[DFT-LDA] In3Al2AsSb4 [R3m] (remark: doubtful: it includes the strain energy of another functional's geometry): formation energy = -0.12 eV/atom
[HSE] InAl3N3Sb [P3m1, trigonal]: formation energy = -0.48 eV/atom